DFT (r2SCAN) gives Ba2MgZn (P4/mmm) an avg. Bader charge (Ba) of 0.97 e, an avg. Bader charge (Mg) of -0.78 e and an avg. Bader charge (Zn) of -1.16 e. r2SCAN+rVV10 predicts that cubic BiS₈Sb₄ (F-43m) has an avg. Bader charge (Bi) of 1.32 e, an avg. Bader charge (Sb) of 1.33 e and an avg. Bader charge (S) of -0.83 e. DFT (r2SCAN) gives hexagonal C₂InSTa₄ (P-6m2) an avg. Bader charge (Ta) of 1.49 e, an avg. Bader charge (In) of -0.54 e, an avg. Bader charge (C) of -2.04 e and an avg. Bader charge (S) of -1.33 e. DFT (r2SCAN) predicts that monoclinic Pd₂YZn₂ (P2₁/m) has an avg. Bader charge (Y) of 1.77 e, an avg. Bader charge (Pd) of -0.96 e and an avg. Bader charge (Zn) of 0.08 e. r2SCAN+rVV10 gives Y4SnTe3 (Cmmm) an avg. Bader charge (Y) of 1.67 e, an avg. Bader charge (Sn) of -2.06 e and an avg. Bader charge (Te) of -1.53 e. r2SCAN+rVV10 gives orthorhombic B₂MoO₁₂Pb₆ (Cmcm) an avg. Bader charge (Pb) of 1.38 e, an avg. Bader charge (Mo) of 2.67 e, an avg. Bader charge (B) of 2.40 e and an avg. Bader charge (O) of -1.31 e. DFT (r2SCAN) gives Ag3Co(CN)6 (P-31m) an avg. Bader charge (Ag) of 0.65 e, an avg. Bader charge (Co) of 1.03 e, an avg. Bader charge (C) of 0.94 e and an avg. Bader charge (N) of -1.44 e. DFT (r2SCAN) predicts that FePd4Ag2 (R-3m) has an avg. Bader charge (Fe) of 0.58 e, an avg. Bader charge (Pd) of -0.19 e and an avg. Bader charge (Ag) of 0.09 e. DFT (r2SCAN) gives ZrSn3 (Cmcm) an avg. Bader charge (Zr) of 1.28 e and an avg. Bader charge (Sn) of -0.43 e. DFT (r2SCAN) predicts that Au3Zn (I41/acd) has an avg. Bader charge (Au) of -0.23 e and an avg. Bader charge (Zn) of 0.69 e. DFT (r2SCAN) gives tetragonal CaCu₂GeSi (I4mm) an avg. Bader charge (Ca) of 1.39 e, an avg. Bader charge (Cu) of -0.21 e, an avg. Bader charge (Ge) of -0.66 e and an avg. Bader charge (Si) of -0.31 e. DFT (r2SCAN) gives hexagonal GeMn₃Si₂Ti₃ (P-62m) an avg. Bader charge (Ti) of 1.30 e, an avg. Bader charge (Mn) of 0.13 e, an avg. Bader charge (Ge) of -1.27 e and an avg. Bader charge (Si) of -1.52 e. DFT (r2SCAN) gives tetragonal F₇Fr₃Pb₂ (I4/mmm) an avg. Bader charge (Fr) of 0.92 e, an avg. Bader charge (Pb) of 1.57 e and an avg. Bader charge (F) of -0.84 e. DFT (r2SCAN) gives orthorhombic B₄Ba₂Ir₅ (Fmmm) an avg. Bader charge (Ba) of 1.27 e, an avg. Bader charge (Ir) of -0.52 e and an avg. Bader charge (B) of 0.01 e. DFT (r2SCAN) gives triclinic Gd₂MoO₁₂Se₃ (P-1) an avg. Bader charge (Gd) of 2.28 e, an avg. Bader charge (Mo) of 2.79 e, an avg. Bader charge (Se) of 2.10 e and an avg. Bader charge (O) of -1.14 e. DFT (r2SCAN) predicts that Ti2TaSi2 (P4/mbm) has an avg. Bader charge (Ti) of 1.25 e, an avg. Bader charge (Ta) of 0.32 e and an avg. Bader charge (Si) of -1.41 e. DFT (r2SCAN) predicts that monoclinic O₆PdSr₂Zr (P2₁/c) has an avg. Bader charge (Sr) of 1.63 e, an avg. Bader charge (Pd) of 1.55 e, an avg. Bader charge (Zr) of 2.60 e and an avg. Bader charge (O) of -1.23 e. DFT (r2SCAN) predicts that monoclinic In₃SrZn₂ (C2/m) has an avg. Bader charge (Sr) of 1.37 e, an avg. Bader charge (Zn) of -0.38 e and an avg. Bader charge (In) of -0.20 e. r2SCAN+rVV10 predicts that rhombohedral MoSe₁₀Ta₄ (R3m) has an avg. Bader charge (Ta) of 1.63 e, an avg. Bader charge (Mo) of 1.10 e and an avg. Bader charge (Se) of -0.76 e. r2SCAN+U gives sarcopside-type cobalt(II) phosphate an avg. Bader charge (Co) of 1.47 e, an avg. Bader charge (P) of 3.86 e and an avg. Bader charge (O) of -1.52 e. DFT (r2SCAN) gives tetragonal AlAu₂Zr₃ (P4/mmm) an avg. Bader charge (Zr) of 1.15 e, an avg. Bader charge (Au) of -1.32 e and an avg. Bader charge (Al) of -0.82 e. DFT (r2SCAN) predicts that rhombohedral AgO₆TaW (R3) has an avg. Bader charge (Ag) of 0.74 e, an avg. Bader charge (Ta) of 3.05 e, an avg. Bader charge (W) of 3.19 e and an avg. Bader charge (O) of -1.16 e. r2SCAN+U predicts that triclinic Br₈PuRb₂Sr (P-1) has an avg. Bader charge (Rb) of 0.86 e, an avg. Bader charge (Sr) of 1.62 e, an avg. Bader charge (Pu) of 2.11 e and an avg. Bader charge (Br) of -0.68 e. DFT (r2SCAN) predicts that triclinic B₃C₄Tm₄ (P-1) has an avg. Bader charge (Tm) of 1.80 e, an avg. Bader charge (B) of 0.75 e and an avg. Bader charge (C) of -2.37 e. DFT (r2SCAN) gives cubic Ge₆Ir₇Tb₄ (Im-3m) an avg. Bader charge (Tb) of 1.69 e, an avg. Bader charge (Ir) of -0.95 e and an avg. Bader charge (Ge) of -0.02 e. r2SCAN+rVV10 gives Cs2LaCeS4 (P-3m1) an avg. Bader charge (Cs) of 0.78 e, an avg. Bader charge (La) of 1.92 e, an avg. Bader charge (Ce) of 1.89 e and an avg. Bader charge (S) of -1.35 e. DFT (r2SCAN) gives tetragonal IrNi₂Pt (P4/mmm) an avg. Bader charge (Ni) of 0.38 e, an avg. Bader charge (Ir) of -0.33 e and an avg. Bader charge (Pt) of -0.43 e. r2SCAN+rVV10 predicts that monoclinic Cl₂Ge₃La₃ (C2/m) has an avg. Bader charge (La) of 1.57 e, an avg. Bader charge (Ge) of -1.03 e and an avg. Bader charge (Cl) of -0.81 e. DFT (r2SCAN) predicts that La8Ir5Pt (I-4) has an avg. Bader charge (La) of 1.36 e, an avg. Bader charge (Ir) of -1.84 e and an avg. Bader charge (Pt) of -1.65 e. DFT (r2SCAN) gives K2BaCr2O8 (R-3m) an avg. Bader charge (K) of 0.88 e, an avg. Bader charge (Ba) of 1.68 e, an avg. Bader charge (Cr) of 2.17 e and an avg. Bader charge (O) of -0.97 e. DFT (r2SCAN) predicts that monoclinic As₆PtRu (C2/m) has an avg. Bader charge (Ru) of 0.02 e, an avg. Bader charge (Pt) of -0.36 e and an avg. Bader charge (As) of 0.06 e. DFT (r2SCAN) predicts that NaCl-type indium monoselenide has an avg. Bader charge (In) of 0.89 e and an avg. Bader charge (Se) of -0.89 e.